KSmPdO3 (C2/m, No. 12), (100) surface plane, 6.3 Å thin film by DFT (r2SCAN) (remark: doubtful: the cell isn't fully relaxed) -> valence band maximum below the vacuum level 3.24 eV